Computed values

| Formula | Space group | System | Method | Remark | Electron effective mass [electron masses] |
|---|---|---|---|---|---|
| cubic perovskite AlBiO3 | Pm-3m | at 10 GPa | AM05 | - | 0.19 |
| BaPO3 | P21/c, monoclinic | -1.5% strain applied along the [100] axis | rSCAN | doubtful | 1.68 |
| strontium rhenium hydride Sr3ReH7 | P63/mmc, hexagonal | - | DFT (PBEsol) | - | 0.95 |
| sodium lanthanum titanate | Amm2, orthorhombic | keeping the NaLaHf2O6 lattice | DFT (r2SCAN) | - | 2.17 |
| magnesium beryllium zinc sulfide Mg3Be3Zn2S8 | C2/m, monoclinic | - | DFT (r2SCAN) | - | 0.61 |
| InGaTe2 | - | sheet | PW91 | doubtful: the result may have an error that comes from the set-up or the analysis | 0.18 |
| cesium iron sulfide CsFeS2 | Immm, orthorhombic | +0.5% strain applied along the [010] axis | DFT (r2SCAN) | doubtful | 4.66 |
| delafossite CuTaN2 | R-3m | +1.6% biaxial strain in the (10-10) plane, other dimensions held | RPBE+U | doubtful | 0.43 |